Computed values

According to r²SCAN+rVV10, a gain peak (mostly the symmetric C-H stretch of CH2 bonded to C and Zn) in the infrared difference spectrum (after less before, reacting groups only, field normal to the surface, 20 cm-1 line width) of the step ZnEt2 → ZnEt* + Et* on bare Ru(0001) (1.0 nm² cell) (remark: such values missed their lab check in r2SCAN+rVV10; the product may have lower forms) has a harmonic wavenumber of 3009 cm-1.
According to rev-vdW-DF2, the band of the Si-O stretch of O bonded to three Hf and Si (mixed with the bend of OH bonded to two Hf; 2 modes per cell) at the reacting site after the step O-H* + Si2Cl6 → O-Si(SiCl3)Cl2* + HCl (SiCl3 = trichlorosilyl) on hydroxylated (-111)-oriented monoclinic HfO₂ surface with 2.3 × 10¹⁴ terminal and 2.3 × 10¹⁴ bridging OH per cm² (computational cell 1.3 nm² in area) (remark: such values missed their lab check in r2SCAN+rVV10; the product may have lower forms) has a harmonic wavenumber (intensity-weighted mean) of 658 cm-1.
According to PBEsol, the band of the skeletal bend at B bonded to two Cl and O (one mode per cell) at the reacting site after the step O-H* + BCl3 → O-BCl2* + HCl on hydroxylated (101) face of α-cristobalite SiO₂ with 4.9 OH nm⁻² present as single silanols (computational cell 1.6 nm² in area) (remark: such values missed their lab check in r2SCAN+rVV10; the product may have lower forms; less sure, as it couples to atoms that were held) has a harmonic wavenumber of 482 cm-1.